DFT results

With r2SCAN, we obtain for Te-doped BP (F-43m, 3.12% of P sites substituted, 1.3×10²¹ cm⁻³) (periodic array of neutral dopants, at the undoped r2SCAN lattice, no spin-orbit coupling) (remark: not checked against measurements) an E$_{F}$ relative to the CB edge of 0.301 eV. Calculations on a Ca–O defect pair (Ca$_{\mathrm{Al}}$–O$_{\mathrm{N}}$) in wurtzite aluminum nitride (charge +1, spin 1/2, about C1 symmetry, nucleus: N with 4 Al at 1.86 to 1.90 Å, 2.8 Å from the atom with the most spin) with PBEsol on HSE06 geometries yield a ¹⁴N isotropic hyperfine coupling constant of 2.19 MHz, a nitrogen-14 anisotropic hyperfine parameter (A∥ − a)/2 of 3.93 MHz, a ¹⁴N nuclear quadrupole coupling constant of 0.24 MHz and a net unpaired spin inside the atomic Voronoi polyhedron of 0.074 electrons. With PBEsol on HSE06 geometries, we obtain for the model's only O atom bonded to two Hf and two In in the amorphous HfO2 in a stack of amorphous HfO2 on amorphous In3GaZn2O8 (remark: atoms' shifts narrowly missed their lab check; one small model of the interface) an O 1s binding energy shift without final-state screening, with zero at the mean line inside the amorphous HfO$_{2}$ film of 0.59 eV. Calculations on perfluorobutadiene adsorbate on clean Al(111) (coverage 0.91 per nm², reacted: split into 2 × F (on Al) and C4F4 (on Al), 2 C-F bonds opened) with r²SCAN+rVV10 (remark: this method missed its lab check; other products may be lower) yield a reactive adsorption energy relative to the gas-phase molecule (negative = exothermic) of -5.06 eV.